Computed values

- CsKRb3F5 (Cm): PET-MAD-S 1.6+D3(BJ) (machine-learned potential) G_H 13.25 GPa, modulus of elasticity (Hill average) 34.87 GPa, ω_max(Γ) of the simulation cell 247.9 cm^-1, energy of mixing ΔE_mix (reference states: CsRb4F5 and CsK4F5, both in space group C2/m) 2.002 meV/atom, ν_H 0.316, polycrystalline longitudinal sound velocity 3.538 km s⁻¹
- CsNa2ScCl6 (#146): PET-OMAD-S (machine-learned potential) G_H 7.74 GPa, modulus of elasticity (Hill average) 20.00 GPa, C11 25.06 GPa, C12 10.66 GPa, C13 10.28 GPa, C33 31.89 GPa
- In2SnF4 (I4/mmm): DFT-LDA G_H 18.16 GPa, modulus of elasticity (Hill average) 47.52 GPa, C11 62.48 GPa, C12 43.12 GPa, C13 28.61 GPa
- Ca2CdO3 (P-3m1): DFT (PBEsol) G_H 63.00 GPa, modulus of elasticity (Hill average) 161.7 GPa, C11 217.7 GPa, C12 82.04 GPa, C13 79.34 GPa